vacuum-separated Hf₀.₅Zr₀.₅O₂ (001) slab containing 12 cation planes and constructed from the non-centrosymmetric orthorhombic structure (space group Pca2_1), polarization along c, alternating Hf and Zr planes, 1×2 supercell, 1 O²⁻ moved from the negative to the positive surface per 53 Å² cell
functional: r²SCAN+rVV10
remark: not checked against measurements
mean metal–ligand bond distance ⟨d⟩ in metal layer 1 numbered from the positive polar face: 2.039 Å
mean metal–ligand bond distance ⟨d⟩ in metal layer 2 numbered from the positive polar face: 2.134 Å
mean metal–ligand bond distance ⟨d⟩ in metal layer 3 numbered from the positive polar face: 2.148 Å
mean metal–ligand bond distance ⟨d⟩ in metal layer 4 numbered from the positive polar face: 2.140 Å
mean metal–ligand bond distance ⟨d⟩ in metal layer 5 numbered from the positive polar face: 2.140 Å
mean metal–ligand bond distance ⟨d⟩ in metal layer 6 numbered from the positive polar face: 2.140 Å

vacuum-separated ZrO₂ (110) slab containing 8 cation layers and constructed from the monoclinic structure (space group P21/c), clean film held at -1.5% biaxial lattice strain
functional: r²SCAN+rVV10
remark: not checked against measurements
bond length averaged over cation layer 1 as counted from each of the two surfaces: 2.070 Å
bond length averaged over cation layer 2 as counted from each of the two surfaces: 2.128 Å
bond length averaged over cation layer 3 as counted from each of the two surfaces: 2.127 Å
bond length averaged over cation layer 4 as counted from each of the two surfaces: 2.131 Å

(112̄0) slab in vacuum with 7 cation layers cleaved from bulk wurtzite AlN (space group P6_3mc), clean slab
functional: r²SCAN+rVV10
remark: not checked against measurements
bond length averaged over cation layer 1 as counted from each of the two surfaces: 1.807 Å
bond length averaged over cation layer 2 as counted from each of the two surfaces: 1.883 Å
bond length averaged over cation layer 3 as counted from each of the two surfaces: 1.893 Å
bond length averaged over cation layer 4 as counted from each of the two surfaces: 1.887 Å

vacuum-separated HfO₂ (101) slab containing 8 cation planes and constructed from the non-centrosymmetric orthorhombic structure (space group Pca2_1), polar axis c, with 1 × (O²⁻ added on the positive face and O²⁻ taken off on the negative face) per 36 Å² cell
functional: r²SCAN+rVV10
remark: not checked against measurements
mean metal–ligand bond distance ⟨d⟩ in metal layer 1 numbered from the positive polar face: 2.008 Å
mean metal–ligand bond distance ⟨d⟩ in metal layer 2 numbered from the positive polar face: 2.126 Å
mean metal–ligand bond distance ⟨d⟩ in metal layer 3 numbered from the positive polar face: 2.166 Å
mean metal–ligand bond distance ⟨d⟩ in metal layer 4 numbered from the positive polar face: 2.167 Å
mean metal–ligand bond distance ⟨d⟩ in metal layer 5 numbered from the positive polar face: 2.143 Å
mean metal–ligand bond distance ⟨d⟩ in metal layer 6 numbered from the positive polar face: 2.128 Å